compound; space group; system; method; remark; result
BaBi2In2O7; R32; -; ωB97X; -; theoretical energy gap 8.80 eV
Ba2NiPtO6; P3m1, #156; -; PBEsol; -; "C33 179.5 GPa; C44 4.28 GPa; Hill-averaged Poisson ratio 0.361"
Mg3Zn3S2Se4; P3m1; -; HSE06; -; volume per atom 23.4 Å³ per atom
MgZnLa2Sn2; Immm; -; HSE06; -; enthalpy of formation -0.67 eV atom⁻¹
PdGe2; Cmce, #64; +3% strain applied along the [001] axis; r2SCAN; -; "distance from Ge to its farthest first-shell neighbor 2.685 Å; mean transverse normal strain -0.967 %"
HfZrMo4O16; C2, #5; at 5 GPa; r2SCAN; -; "unit-cell edge length a 11.51 Å; length of lattice vector b 7.602 Å; cell length c 7.344 Å; density ρ 5.558 g/cm3; average nearest-neighbor distance ⟨dNN⟩ 1.822 Å; d_min(Hf–first shell) 2.089 Å"
HfNi2Ru4Zn; Amm2; -; mBEEF; -; density of states within about 0.2 eV of the Fermi energy 0.879 states/eV per atom
SrY2S3; P-3m1, #164; ordering with P-3m1 symmetry, 33% of pairs unlike; HSE06; -; theoretical energy gap 0.00 eV
Nb4W5; I4/mmm; +1.2% uniaxial strain along [110]; PBEsol+DMFT; -; theoretical energy gap 0.00 eV
C12H30I4N2; C2/m; at 3 GPa; HISS+SOC; doubtful; directional harmonic mean hole mass ⟨1/mh*⟩⁻¹ 3.106 m0
zinc hexafluorotitanate (ZnTiF6); Fm-3m, #225; at 8 GPa; G0W0+BSE; -; "Eb (lowest direct exciton) 2.379 eV; optical gap (lowest bright exciton) 6.630 eV; refractive index n at 589 nm with electron-hole interaction 1.536"
B7N2P2As3; Cm, #8; -; r2SCAN; -; volume per atom 10.7 Å³ per atom